DFT results

With r2SCAN+rVV10, we obtain for the reaction Si-CH3 + CH3OH → Si-OCH3 + CH4 of one molecule with one Si-CH3 bond in carbon-doped oxide (SiCOH) with one CH3 for every three Si (amorphous Si30C10O55H30 model) (at one 1.84 Å bond picked for a low transition state, with the attacked Si bonded to 3 O and 1 C, and the leaving C to 3 H and 1 Si at angles of 110°, 111° and 112° to the bond, before the molecule comes) (remark: the glass is a bond-switching model) a Bader charge of the attacked Si of 3.15 e and a Bader charge of the leaving C of -0.75 e.